Calculated properties

Within PET-OMAD-S (machine-learned potential), Mg2N2Zn (space group I4/mmm, tetragonal) ([100] axis strained uniaxially by -1%) is found to have a strain-induced change in total energy of 0.771 meV atom⁻¹ and an axial stress under uniaxial loading (tensile positive) of -2.100 GPa.
As2O2Pt (space group R-3m, rhombohedral) (3 GPa) was studied in r2SCAN+rVV10, where its volume per atom equals 15 Å^3/atom.